A (001) slab of ordered SrHf0.5Zr0.5Sb [P-4m2] was studied in r2SCAN+rVV10, where its E_surf equals 0.43 J m⁻².
Within r²SCAN, the (10-10) surface of ThRuAl [P-62m] is found to have an E_surf of 1.50 J m⁻².